Crystal	Symmetry	System	Method	Result
VTiHfN₃	P3m1, trigonal	ε_biax = +1.6% in the (101̄0) plane, all other strains zero	r²SCAN	density of states within about 0.2 eV of the Fermi level 0.499 states/eV per atom; mean in-plane stress, positive in tension 10.07 GPa
Sr2TiNbO6	P4/mmm	+2.4% uniaxial strain along [001]	TPSS	density of states within about 0.2 eV of the Fermi level 0.194 states/eV per atom